First-principles data

formula, space group, functional, "longitudinal modulus, as AMSET was given it [GPa]"
tetragonal Ag2ZnSiTe4, I-4, strained cells' stresses (r2SCAN), 70